Simulation summary

Within PySCF (PBE-D3), the system (HF)(H2O)(CH3OH) is found to have a binding energy per monomer of 30.9 kJ/mol, a relative non-additivity ΔE_nonadd/ΔE_int of 18.1 % and a minimum energy to detach one molecule from the cluster of 54.2 kJ/mol.